{"compound": "C1 Ge3 Si2", "space_group": "P3m1, no. 156", "method": "MACE-MPA-0 (machine-learned potential)", "remark": "without LO-TO splitting", "highest optical phonon frequency at Γ [cm-1]": 504}
{"compound": "SiSn", "space_group": "R-3m", "method": "DFT (PBE)", "remark": "without LO-TO splitting", "highest optical phonon frequency at Γ [cm-1]": 363}